Calculated properties

Within r2SCAN+rVV10, AlN in the NaCl (B1) structure containing 4.17% gadolinium on the metal sites (σ = 0, single SQS configuration, Al46Gd2N48) is found to have a V per cation of 17.14 Å^3.
an antiparallel PtS2 homobilayer with the stacking sequence AbC CbA (stacking listed bottom to top, anions in uppercase) was studied in HSE06-D3(BJ) on r2SCAN+rVV10 geometries (remark: not checked against measurements; sensitive to the layer spacing, which this method didn't relax), where its relative stacking energy (AbC AcB set to zero) equals 168.92 meV per unit cell.
Within DD-PBE0 on HSE06 geometries, N on C's site next to a vacancy of C in C (Fd-3m) (charge -2, spin 1/2, about Cs symmetry, nucleus: C with 4 C at 1.54 to 1.56 Å, 2.46 Å from the atom with the most spin, mean of 2 alike) is found to have an A_iso(¹³C) of 25.5 MHz, a dipolar part of the ¹³C hyperfine interaction, (A∥ − A_iso)/2 of 3.02 MHz and a spin density integrated over the atom's Voronoi cell of 0.025 electrons.
Within rev-vdW-DF2, H(ads) on the Ru (10-10) facet (most favorable site, 1.4 H atoms nm⁻²) is found to have a frequency ν of the softest of the three localized H modes with the host held fixed of 405 cm-1, a ν_mid(H) (middle of 3 modes, fixed host) of 835 cm-1 and a wavenumber ν̃ of the highest of three localised hydrogen vibrations in a static lattice of 1193 cm-1.
a 3-atom Ir cluster on a free monolayer of MoS2, with one top S in 16 missing (lowest form found, unreacted with the surface) was studied in PBEsol (remark: the same calculation in r2SCAN+rVV10 missed its lab check; each separated part has a vacancy of its own), where its binding energy per atom relative to isolated adatoms (positive = bound) equals 0.09 eV and its detachment energy of one atom to an isolated adatom equals 0.64 eV.
Within r2SCAN, an In atom (bonded to 6 O; 3.88 Å from the defect) at interstitial H (charge -1; as H on metal; nearest metals Ga at 1.6 Å, Ga at 2.2 Å, Ga at 3.2 Å, Ga at 3.3 Å and In at 3.4 Å) in amorphous In-Ga-Zn oxide (In:Ga:Zn = 1:4:1) (remark: not checked against measurements; a learned potential made the glass; usually not the lowest form at this charge; includes a lasting rearrangement of the glass; without the cell's charged background, about 0.2 eV higher per unit of positive charge; with the core hole its sign may differ) is found to have an initial-state In 1s core-level shift (CLS) from the mean In binding energy in the defect-free film of -0.10 eV and a ΔEB(In 1s, initial state) with respect to the same site in the defect-free cell of -0.01 eV.
the reaction Rh(EtCp)* + H* → Rh* + EtCpH* on Rh(211) (EtCpH: 1-ethylcyclopentadiene) was studied in rev-vdW-DF2 (remark: the saddle is only one stage's, and another may be higher; DFT didn't follow the whole path; the saddle is mainly another motion than the bond's breaking), where its d(Rh–C) at the transition state for the bond being cleaved equals 2.65 Å, its dTS(C-H), forming bond equals 1.14 Å, its ν_imag of the transition state (magnitude, slab frozen) equals 40 cm-1, its q_Bader(ads) at the TS equals -0.10 e and its change in forward activation energy on including zero-point energy equals 0.09 eV.
Within B2GP-PLYP-D3(BJ)//ωB97X-D3(BJ), the gas-phase ion-pair formation e⁻ + AlMe2(vinyl) → AlMe(vinyl)⁺ + CH3⁻ + e⁻ (remark: not checked against measurements) is found to have a 0 K thermochemical threshold energy of 9.68 eV.
Within r2SCAN, an H atom (neighbours Zn at 1.85 Å (which has 4 O), Zn at 1.86 Å (4 O); nearest O at 2.37 and 2.47 Å) with the most spin in its sphere at interstitial H (charge 0; as H on metal; nearest metals Zn at 1.9 Å, Zn at 1.9 Å, Zn at 2.8 Å, Ga at 2.9 Å and Ga at 3.4 Å) in amorphous Ga-Zn-O with Ga:Zn = 1:2 (remark: a learned potential made the glass; the structure isn't a minimum in HSE06; this form is never the stable one in HSE06) is found to have a s-like net spin within the atom's PAW radius of 0.236 electrons.
the N-terminated rock-salt TiN(111) / CsCl-type RuAl(110) junction (stacking from bottom to top, 10:6 coincidence cell, strain ≤ 1.2%, close-packed rows rotated by 19° from one crystal to the next) was studied in r2SCAN (remark: an idealized interface), where its interlayer spacing (between the lower TiN and the upper RuAl) equals 1.66 Å, its minimum distance between N in the bottom TiN layer and Al in the top RuAl layer equals 1.90 Å, its minimum distance between N in the bottom TiN layer and Ru in the top RuAl layer equals 1.92 Å, its minimum distance between Ti in the bottom TiN layer and Al in the top RuAl layer equals 2.89 Å and its minimum distance between Ti in the bottom TiN layer and Ru in the top RuAl layer equals 2.64 Å.
the gas-phase dissociation InFI⁻ → InF + I⁻ was studied in ωB97M-V//ωB97X-D3(BJ) (remark: not checked against measurements), where its E_diss at 0 K equals 0.98 eV.
A complex of substitutional carbon on the silicon site and a silicon monovacancy (CSi–VSi) in alpha-quartz silica (charge -3, spin 1/2, about C1 symmetry, nucleus: Si with 4 O at 1.58 to 1.65 Å, 3.59 Å from the atom with the most spin) was studied in PBEsol on HSE06 geometries (remark: HSE06, which gave the structure, may spread the hole too far; the isotropic part lacks core polarization), where its Si-29 contact hyperfine constant equals -24.4 MHz and its silicon-29 dipolar hyperfine coupling constant (A∥ − A_iso)/2 equals -5.01 MHz.